DFT results

cubic BN (F-43m) with Si/(Si+N) = 1.56% (1.3×10²¹ cm⁻³), ordered doping, neutral 3m-symmetry centers, lattice parameters constrained to undoped r2SCAN values, excluding spin-orbit coupling by LAK on r²SCAN geometries (remark: not checked against measurements; another form is close in energy, and other methods may prefer it) → dopant scattering potential for holes (rms matrix element times cell volume, between states 0.75 Å⁻¹ apart and 0.30 eV from the band edge) 16 eV Å³
cadmium-doped AlSb (F-43m) with a dopant concentration of 5.4×10²⁰ atoms/cm³ (3.12% of the aluminum replaced), periodic dopant array, charge state q = 0, cell fixed to the undoped r2SCAN+rVV10 lattice, no SOC by LAK on r²SCAN geometries (remark: not checked against measurements) → dopant scattering potential for holes (rms matrix element times cell volume, between states 0.51 Å⁻¹ apart and 0.21 eV from the band edge) 110 eV Å³
GaAlAs₂:Be (P-4m2, [Be] = 3.4×10²⁰ cm⁻³, 3.12% of Ga sites), chemically ordered alloy, periodic neutral impurities, r2SCAN lattice of the undoped host, spin-orbit coupling neglected by TASK on r²SCAN geometries (remark: not checked against measurements) → dopant scattering potential for holes (rms matrix element times cell volume, between states 0.48 Å⁻¹ apart and 0.17 eV from the band edge) 25 eV Å³
silicon-doped GaSb (F-43m) with a dopant concentration of 5.5×10²⁰ atoms/cm³ (3.12% of the antimony replaced), periodic dopant array, charge state q = 0, cell fixed to the undoped r2SCAN+rVV10 lattice, no SOC by LAK on r²SCAN geometries (remark: not checked against measurements) → dopant scattering potential for holes (rms matrix element times cell volume, between states 0.52 Å⁻¹ apart and 0.30 eV from the band edge) 25 eV Å³
heavily aluminum-doped 4H-SiC (P6_3mc) with 0.781% carbon-site substitution (3.8×10²⁰ cm⁻³), neutral dopants periodically arranged on quasi-cubic sites (4 Si neighbors, symmetry 3m), undoped lattice constants from r2SCAN, SOC omitted by LAK on r²SCAN geometries (remark: not checked against measurements; another form is close in energy, and other methods may prefer it) → dopant scattering potential for holes (rms matrix element times cell volume, between states 0.31 Å⁻¹ apart and 0.06 eV from the band edge) 71 eV Å³
As-substituted γ-InSe (R3m, 3.12% As on the Se site, 5.3×10²⁰ cm⁻³), bulk van der Waals crystal, ordered neutral dopants on the site next to 3 In in the layer's lower half along z, lattice fixed at undoped-host r2SCAN+rVV10 values, 3m site, without spin-orbit coupling by TASK on r²SCAN+rVV10 geometries (remark: not checked against measurements; another form is close in energy, and other methods may prefer it) → dopant scattering potential for holes (rms matrix element times cell volume, between states 0.52 Å⁻¹ apart and 0.36 eV from the band edge) 240 eV Å³